When a Ga atom (neighbours O at 1.86, 1.96, 1.97, 1.97 and 2.01 Å; nearest metal Ga at 3.04 Å; 4.2 Å from the defect) at an O vacancy holding one H (charge 0; as H on metal; the missing O was bonded to 4 Ga; nearest metals Ga at 1.7 Å, Ga at 2.2 Å, Ga at 2.2 Å, Ga at 2.3 Å and Ga at 3.4 Å) in amorphous Ga2O3 (a-Ga2O3) is calculated with LAK on r²SCAN geometries (remark: not checked against measurements; a learned potential made the glass; the isotropic part lacks core polarization; this form is never the stable one in HSE06), the Fermi contact term of the ⁶⁹Ga nucleus is 81.0 MHz, the ⁶⁹Ga principal hyperfine coupling (smallest in magnitude) is 78.0 MHz, the gallium-69 principal hyperfine parameter A of intermediate magnitude is 79.0 MHz and the principal ⁶⁹Ga hyperfine coupling constant of largest magnitude is 87.0 MHz.